Calculated properties

[HSE06@PBE] SnGe2S3Se3 (P31m), ultrathin sheet, 1 layer (remark: doubtful): IP = 6.15 eV
[DFT (r2SCAN)] LiCoF4 (P21/c), (010) surface plane, 4.8 Å film (remark: not the ground state): conduction band minimum below the vacuum level = 7.08 eV
[DFT (PBEsol)] NiCu3Al4 (P4/mmm): density of states within about 0.4 eV of the Fermi energy = 0.240 states/eV per atom
[DFT (PBE)] HfZrCN (P3m1), (11-20) surface plane, 4.8 Å film: surface formation energy = 2.75 J/m²